[r2SCAN+rVV10, for the best-conducting or the mean polarisation] KPtSi (No. 62): lowest plasmon energy for the most conductive or the average polarisation = 2.50 eV